Computed values

## monoclinic Li2NbO2 (C2/m, no. 12)
DFT (PBE) results
remark: doubtful: it includes the strain energy of another functional's geometry
E_f: -1.83 eV per atom

## Sc3B5N8 (P3m1)
PBE+D3(BJ) results
average volume per atom: 10.5 A^3/atom

## cubic Cu4ICl3 (P-43m, no. 215), -3% biaxial strain in the (111) plane, other dimensions held
GFN1-xTB (tight binding) results
calculated band gap: 1.84 eV

## cadmium bromide (CdBr2), atomically thin sheet, +1.5% biaxial strain in its plane
r2SCAN meta-GGA results
CBM depth below vacuum: 3.79 eV

## rhombohedral TaNbC2 (R-3m, no. 166), +3% biaxial strain in the (0001) plane
PET-MAD-S 1.6 (machine-learned potential) results
remark: without LO-TO splitting
highest Γ-point phonon frequency: 624 1/cm

## Li9P2N (R-3m), +3% biaxial strain in the (10-10) plane, other dimensions held
DFT (PBEsol) results
electron band mass: 0.39 m0

## monoclinic TiPtNi2Si4 (Pm, no. 6)
LDA (VWN) results
density of states within about 0.2 eV of the Fermi energy: 0.482 states/eV per atom

## Zn2Al2O5 (P63/mmc), -3% biaxial strain in the (10-10) plane
HSE06@PBE results
calculated direct band gap: 4.203 eV

## rhombohedral PbZnTe2 (R3m, no. 160)
rev-vdW-DF2 results
electron band mass: 0.38 m0

## Ti12Zn2TlSn (P-6m2)
DFT (PBE) results
density of states within about 0.4 eV of the Fermi energy: 1.149 states/eV per atom

## monoclinic TlAg3Se2 (C2/m, no. 12), -2.4% biaxial strain in the (001) plane
DFT (PBE) results
remark: doubtful: the gap is so narrow that the bands may be inverted
electron band mass: 0.24 m0

## trigonal Ag2PbHfO4 (P-3m1, no. 164)
MACE-MPA-0 (machine-learned potential) results
E_f: -1.45 eV per atom